- NiSi (nickel silicide) in Pnma, No. 62, migration of the Mn interstitial, b is the shortest and c the longest lattice vector: RPBE on r²SCAN geometries (remark: not checked against measurements) energy barrier for migration parallel to [010] 2.32 eV, in-plane migration barrier, (100) plane 2.59 eV, upper bound on the migration barrier for three-dimensional diffusion 2.69 eV, formation energy of the highest transition state for Mn migration, referenced to bulk Mn 3.34 eV, energy of the true interstitial relative to the lowest-energy configuration, in which it occupies a host site 1.11 eV, direct interstitial hopping barrier (no intermediate substitutional configuration) 1.48 eV